[GGA-PBEsol] Ru(0001), with a quarter layer of O in hcp hollows (2×2), band of the rock of CH3 bonded to N (mixed with the antisymmetric N-C stretch of CH3 bonded to N; the 2nd highest in wavenumber of 3 such; 12 modes per cell) at the reacting site after the step Hf(NMe2)4 → Hf(NMe2)3* + NMe2*, 1.0 nm² cell (remark: such values missed their lab check in r2SCAN+rVV10; the product may have lower forms): harmonic wavenumber (intensity-weighted mean) = 1074 cm-1
[rev-vdW-DF2] amorphous SiO₂ with 4.1 OH/nm², band of the rock of CH3 bonded to C (mixed with the C-C stretch of CH3 bonded to C; 2 modes per cell) at the reacting site before the step O-H* + O-Ru(EtCp)* → (O)2Ru* + EtCpH (earlier: Ru(EtCp)(dmpd) binds at O-H and loses dmpd as Hdmpd; dmpd = 2,4-dimethylpentadienyl), 1.5 nm² supercell (remark: such values missed their lab check in r2SCAN+rVV10; one small patch, and a learned potential made the glass): harmonic wavenumber (intensity-weighted mean) = 1049 cm-1
[r2SCAN+rVV10] W(110) bearing 0.5 ML O at threefold hollow sites in a (2×1) arrangement, band of the symmetric W-N stretch of N bonded to two C and two W (mixed with the torsion of CH3 bonded to N; one mode per cell) at the reacting site after the step SiMe3(NMe2) → SiMe3* + NMe2*, 1.1 nm² supercell (remark: such values missed their lab check in r2SCAN+rVV10; the product may have lower forms): harmonic wavenumber = 327 cm-1, harmonic wavenumber with D in place of H = 299 cm-1
[rev-vdW-DF2] (0001) face of beta-Si₃N₄ carrying 6.0 NH₂ sites and 6.0 NH sites per nm², band of the rock of NH2 bonded to Si (2 modes per cell) at the reacting site after the step N-H* + Si(nPr)Cl3 → N-Si(nPr)Cl2* + HCl, 1.5 nm² supercell (remark: such values missed their lab check in r2SCAN+rVV10; the product may have lower forms): harmonic wavenumber (intensity-weighted mean) = 871 cm-1
[r2SCAN+rVV10] Si(110) covered with hydrogen except at the reacting site, band of the symmetric Ge-H stretch of GeH3 bonded to Ge (mixed with the symmetric Ge-H stretch of GeH3 bonded to Si; one mode per cell) at the reacting site after the step Ge2H6(g) → GeH3* + GeH3* (at two bonded surface atoms (bare Si and bare Ge)), 1.3 nm² supercell (remark: the product may have lower forms): harmonic wavenumber = 2115 cm-1, anharmonic wavenumber (Morse estimate) = 2037 cm-1, harmonic wavenumber with D in place of H = 1500 cm-1
[rev-vdW-DF2] Ge(110) covered with hydrogen except at the reacting site, band of the twist of BH2 bonded to two Ge (mixed with the wag of H bonded to B and Ge; one mode per cell) at the reacting site after the step B2H6(g) → BH3* + BH3(g) (at two bonded surface atoms (bare Ge and bare Ge)), 1.4 nm² supercell (remark: the product may have lower forms): harmonic wavenumber = 964 cm-1
[r2SCAN+rVV10] amorphous HfO2 with 6.7 OH per nm², band of the Mo-O stretch of O bonded to Mo (one mode per cell) at the reacting site after the step O-H* + MoO2Cl2 → O-MoO2Cl* + HCl, 1.2 nm² cell (remark: such values missed their lab check in r2SCAN+rVV10; one small patch, and a learned potential made the glass; the product may have lower forms): harmonic wavenumber = 1017 cm-1, harmonic wavenumber with D in place of H = 1017 cm-1
[HSE06 at r2SCAN's lattice] tetragonal rutile SnO₂, complex of nitrogen replacing oxygen and niobium replacing tin, charge 0, Cs symmetry, local vibrational mode: the only one, mainly a stretch of Nb-N (remark: its lab check passed, but had no case like this): harmonic wavenumber = 904 cm-1
[r2SCAN+rVV10] amorphous InGaZnO₄ with 6.9 OH/nm², band of the Mo-O stretch of O bonded to Ga and Mo (the higher in wavenumber of 2 such; one mode per cell) at the reacting site after the step O-MoO2Cl* + H2O → O-MoO2(OH)* + HCl (earlier: MoO2Cl2 binds at O-H and loses Cl as HCl), 1.2 nm² supercell (remark: such values missed their lab check in r2SCAN+rVV10; one small patch, and a learned potential made the glass; the product may have lower forms): harmonic wavenumber = 922 cm-1, harmonic wavenumber with D in place of H = 918 cm-1
[rev-vdW-DF2] GaN(101̄0) with 1 ML NH₂ atop surface Ga and 1 ML H atop surface N (one per site), band of the Ga-N stretch of NH bonded to Ga and Si (mixed with the Si-N stretch of NH bonded to Ga and Si; one mode per cell) at the reacting site after the step N-H* + SiMe3(NMe2) → N-SiMe3* + HNMe2, 1.0 nm² supercell (remark: the product may have lower forms): harmonic wavenumber = 481 cm-1
[RPBE at r2SCAN's lattice] monoclinic ZrO₂ in P2₁/c, no. 14, complex of chlorine replacing oxygen and a hydrogen interstitial, charge -1, at a 3-fold site of O, C1 symmetry, local vibrational mode: the highest of 3: harmonic wavenumber (72-site cell, one k-point) = 1527 cm-1
[r²SCAN] zinc-blende GaAs in F4̄3m, no. 216, complex of carbon replacing arsenic and sulfur replacing arsenic, charge 0, Cs symmetry, local vibrational mode: the highest of 3, mainly a stretch of Ga-C: harmonic wavenumber = 584 cm-1, harmonic wavenumber (64-site cell, one k-point) = 576 cm-1, harmonic wavenumber (¹³C in place of ¹²C at the defect's C) = 563 cm-1
[GGA-PBEsol] uncovered (110) face of molybdenum, band of the skeletal bend at N bonded to two C and two Mo (mixed with the rock of CH3 bonded to N; symmetric Mo-N stretch of N bonded to two C and two Mo; one mode per cell) at the reacting site before the step NMe2* + H* → HNMe2 (earlier: HNMe2 dissociates at a bond to H), 1.1 nm² supercell (remark: such values missed their lab check in r2SCAN+rVV10): harmonic wavenumber = 498 cm-1
[PBEsol at r2SCAN's lattice] w-AlN, complex of gallium replacing aluminum and a hydrogen interstitial, charge -1, Cs symmetry, local vibrational mode: the 3rd highest of 3: harmonic wavenumber = 1332 cm-1
[r2SCAN+rVV10] uncovered (111) face of aluminum, band of the antisymmetric deformation of CH3 bonded to N (4 modes per cell) at the reacting site after the step SiMe3(NMe2) → SiMe3* + NMe2*, 1.1 nm² supercell (remark: such values missed their lab check in r2SCAN+rVV10; the product may have lower forms): harmonic wavenumber (intensity-weighted mean) = 1480 cm-1, harmonic wavenumber with D in place of H = 1061 cm-1
[r²SCAN] wurtzite ZnO, complex of sulfur replacing oxygen and a missing zinc atom, charge 0, Cs symmetry, further mode above the host's phonon bands: the highest of 3, largest on an O with 3 Zn as neighbours: harmonic wavenumber = 646 cm-1
[r2SCAN+rVV10] uncovered (111) face of iridium, band of the up-and-down vibration of H bonded to three Ir (one mode per cell) at the reacting site after the step Ru(EtCp)2 → C14H17Ru* + H* (Ru(EtCp)2 dissociates at a C-H bond of an ethyl's CH3), 1.0 nm² supercell (remark: such values missed their lab check in r2SCAN+rVV10; the product may have lower forms): harmonic wavenumber = 1184 cm-1, harmonic wavenumber with D in place of H = 838 cm-1
[GGA-PBEsol] OH-terminated α-Al₂O₃(0001) with 15.3 bridging OH nm⁻², band of the rock of CH2 bonded to C and Ru (mixed with the twist of CH2 bonded to C and Ru; rock of CH3 bonded to C; the highest in wavenumber of 3 such; one mode per cell) at the reacting site after the step Ru(dmbd)(CO)3 → Ru(dmbd)(CO)2* + CO (dmbd = 2,3-dimethylbutadiene), 1.4 nm² supercell (remark: such values missed their lab check in r2SCAN+rVV10; the product may have lower forms): harmonic wavenumber = 1171 cm-1
[r2SCAN+rVV10] 4H-SiC(0001) with one Si–H bond at every outermost Si atom, band of the antisymmetric deformation of CH3 bonded to N (mixed with the umbrella of CH3 bonded to N; 12 modes per cell) at the reacting site after the step Si-H* + Hf(NMe2)4 → Si-Hf(NMe2)3* + HNMe2, 1.0 nm² supercell (remark: the product may have lower forms): harmonic wavenumber (intensity-weighted mean) = 1475 cm-1, harmonic wavenumber with D in place of H = 1061 cm-1
[HSE06 at r2SCAN's lattice] hexagonal La2O3 in P-3m1, Al on La's site next to a vacancy of O, charge +1, at a 6-fold site of O, C1 but nearly Cs symmetry, local vibrational mode: the 2nd highest of 4, mainly a stretch of O-Al (remark: its lab check passed, but had no case like this): harmonic wavenumber = 663 cm-1
[GGA-PBEsol] 2H-MoS₂ in P6₃/mmc, no. 194, complex of carbon replacing sulfur and a missing sulfur atom, 2H polytype, at the measured lattice, charge -1, Cs but nearly C3v symmetry, local vibrational mode: the 2nd highest of 3: harmonic wavenumber = 707 cm-1